{"compound": "magnesium oxide", "system": "magnesium vacancy (VMg), charge +2, spin 2, about D4h symmetry, nucleus: Mg with 6 O at 2.00 to 2.25 Å, 2.25 Å from the atom with the most spin, mean of 4 alike", "method": "HSE06 hybrid DFT", "remark": "HSE06, which gave the structure, may spread the hole too far", "²⁵Mg quadrupolar coupling constant CQ [MHz]": 5.57, "η": 0.17, "spin-up minus spin-down electron count in the atom's Voronoi cell [electrons]": 0.006, "s-orbital spin population in the atom's PAW sphere [electrons]": -0.002, "site-projected net spin of p character (PAW sphere) [electrons]": 0.001, "d contribution to the site's PAW-sphere spin magnetisation [electrons]": 0.002}